First-principles data

When iridium on the zirconium site (Ir_Zr) in monoclinic zirconium(IV) oxide (overall spin moment 1 μB when the defect charge is -4, 0 μB when it is -5) is calculated with DD-r2SCAN (remark: it has rearranged away from the named sites; one charge is never the lowest (negative U); such values missed their lab check), the vertical transition energy for radiative electron capture, initial charge state -4 is 0.15 eV and the vertical photoionization energy for electron emission from charge state -5 is 2.25 eV.
When the tin-aluminum pair (Sn_Si–Al_Si) in low quartz (silicon(IV) oxide) (overall spin moment 2 μB when the defect charge is +1, 1 μB when it is 0, metastable arrangement when it is 0) is calculated with hybrid DFT (HSE06) (remark: such energies were too low in their lab check), the vertical transition energy for radiative electron capture, initial charge state +1 is 6.32 eV and the Franck-Condon photoionization energy for hole release from charge +1 is 1.50 eV.